Computed values

crystal  symmetry  system  functional  remark  result
BaPtSe  P63/mmc, No. 194  -  PET-OMAD-S (machine-learned potential)  -  min. optical phonon freq. at Γ (imag. as negative) 50.85 1/cm
ordered MgS0.2Se0.8  Immm, No. 71  -  r2SCAN  -  min. optical phonon freq. at Γ (imag. as negative) 95.35 1/cm; lattice thermal conductivity at 300 K, averaged over x, y and z 6.227 W m⁻¹ K⁻¹; direction-averaged lattice contribution to the thermal conductivity at 300 K with every element isotopically pure 6.323 W m⁻¹ K⁻¹
ScLaPt2Al2  P-3m1, No. 164  -  r2SCAN  -  min. optical phonon freq. at Γ (imag. as negative) 66.25 1/cm
Ta8Pd  I4/mmm  at 3 GPa  r2SCAN  -  min. optical phonon freq. at Γ (imag. as negative) 92.31 1/cm
ZnTe  P6422, No. 181  under biaxial strain of +1.2% in the (11-20) plane  WC  -  min. optical phonon freq. at Γ (imag. as negative) 33.18 1/cm
Mo4Si2CN  P-3m1  -  HISS  -  min. optical phonon freq. at Γ (imag. as negative) -152.9 1/cm
BeAl2SiN4  I-42m, No. 121  -  PBEsol  -  min. optical phonon freq. at Γ (imag. as negative) 366.9 1/cm; mean high-frequency relative permittivity 4.628; polarization-averaged long-wavelength refractive index 2.151; refractive index difference n_e − n_o 0.000
GaAl3P2Sb2  R3m, No. 160  +2.4% [11-20]/[1-100] shear strain  PBEsol  -  min. optical phonon freq. at Γ (imag. as negative) 40.30 1/cm
Mg2Pd2Al  Immm, No. 71  -  HSE06  -  min. optical phonon freq. at Γ (imag. as negative) 74.02 1/cm
Ba2ZnO3  Cmc21, No. 36  -  rigid-ion Morse (force field)  doubtful  min. optical phonon freq. at Γ (imag. as negative) 66.67 1/cm
HgCd2STe2  C2, No. 5  -  r2SCAN  -  min. optical phonon freq. at Γ (imag. as negative) 27.17 1/cm
Ti2ZrS3Se3  P3m1, No. 156  at 2 GPa  r2SCAN+D3(BJ)  -  min. optical phonon freq. at Γ (imag. as negative) 31.55 1/cm
ordered In0.5Al0.5S  C2/c, No. 15  -  r2SCAN  -  min. optical phonon freq. at Γ (imag. as negative) 34.00 1/cm
Sn3Si4C3  R3m, No. 160  under biaxial strain of +1% in the (0001) plane  PBEsol  -  min. optical phonon freq. at Γ (imag. as negative) 34.76 1/cm
CaAlGa3O7  P1, No. 1  -1% axial strain in the [010] direction  PBEsol  -  min. optical phonon freq. at Γ (imag. as negative) 82.47 1/cm
epsilon-Co3N  -  under uniaxial strain of +1.5% in the [0001] direction, other dimensions fixed  r2SCAN  doubtful: the result may have an error that comes from the set-up or the analysis  min. optical phonon freq. at Γ (imag. as negative) -751.4 1/cm
MgCd3Te4  P3m1  -  PBEsol  -  min. optical phonon freq. at Γ (imag. as negative) 23.28 1/cm
Sr2HfO4  Pbam, No. 55  +3% equibiaxial strain in (001), other strain components zero  HSE06  -  min. optical phonon freq. at Γ (imag. as negative) 51.44 1/cm
CaMnSi2O6  R-3, No. 148  -1% axial strain in the [11-20] direction  rigid-ion Morse (force field)  -  min. optical phonon freq. at Γ (imag. as negative) 92.70 1/cm
K2MgGeTe4  I-42m, No. 121  -  PBEsol  -  min. optical phonon freq. at Γ (imag. as negative) 47.30 1/cm
In2Ga5N6Sb  R3m  -  r2SCAN  -  min. optical phonon freq. at Γ (imag. as negative) 24.16 1/cm
TiPdNiGa  F-43m, No. 216  constrained to the TiPdNiAl lattice  PBEsol  -  min. optical phonon freq. at Γ (imag. as negative) 75.32 1/cm
NiAgIn4  P4/mmm  -  HSE06  -  min. optical phonon freq. at Γ (imag. as negative) 70.57 1/cm
Pd2In3  P-3m1, No. 164  -  PBEsol  -  min. optical phonon freq. at Γ (imag. as negative) 91.15 1/cm
CdO  R3m, No. 160  -  PET-OMAD-S (machine-learned potential)  -  min. optical phonon freq. at Γ (imag. as negative) 39.99 1/cm; lattice thermal conductivity at 300 K, averaged over x, y and z 8.818 W m⁻¹ K⁻¹; lattice contribution to the thermal conductivity normal to the c axis at 300 K 9.142 W m⁻¹ K⁻¹; lattice thermal conductivity parallel to c (300 K) 8.172 W m⁻¹ K⁻¹; direction-averaged lattice contribution to the thermal conductivity at 300 K with every element isotopically pure 9.085 W m⁻¹ K⁻¹
Zr2AuCu  P4/mmm, No. 123  -  PBEsol  -  min. optical phonon freq. at Γ (imag. as negative) 59.63 1/cm
In3Ga3PAs5  Pmm2, No. 25  -  PBEsol  -  min. optical phonon freq. at Γ (imag. as negative) 45.19 1/cm
MnFe7  Fm-3m, No. 225  constrained to the MnNi7 lattice  HSE06  -  min. optical phonon freq. at Γ (imag. as negative) 122.8 1/cm
Ga3AlSb4  Amm2  -  LDA  -  min. optical phonon freq. at Γ (imag. as negative) 40.62 1/cm
W4Mo3  R-3m, No. 166  -  MACE-MPA-0 (machine-learned potential)  -  min. optical phonon freq. at Γ (imag. as negative) 136.1 1/cm
PtAg3  Pm-3m, No. 221  +2% equibiaxial strain in (111), other strain components zero  PET-OMAD-S (machine-learned potential)  -  min. optical phonon freq. at Γ (imag. as negative) 103.7 1/cm
Mn2FeSn  P4/mmm, No. 123  -  PBEsol  -  min. optical phonon freq. at Γ (imag. as negative) 156.3 1/cm